amorphous SiO2 with 4.1 OH/nm², reaction [C6H5O]* + MoCl5 → Cl* + [C6H5O]MoCl4 at a full inhibitor layer of phenol (bound by phenol + OH* → C6H5O* + H2O; 4.1 per nm²), less one molecule per cell,, 1.45 nm² supercell by HSE06-D3(BJ)//r²SCAN+rVV10 (remark: not checked against measurements; one patch of a glass that a learned potential made; the slab has a lower form) → reaction energy with the products still adsorbed, referenced to the separated reactants -0.64 eV, net reaction energy with reactants and products at infinite separation 0.46 eV
aminated m-HfO2(001) with 3.8 bridging NH2/nm² and 3.8 bridging OH/nm², reaction [C6H6N]* + HfCl4 → Cl* + [C6H6N]HfCl3 at a full inhibitor layer of aniline (bound by aniline + NH2* → C6H6N* + NH3; 3.8 per nm²), 1.06 nm² supercell by r²SCAN+rVV10 (remark: not checked against measurements; in the adsorbed product the ligand only bridges to the surface; the slab has a lower form) → reaction energy with the products still adsorbed, referenced to the separated reactants -0.41 eV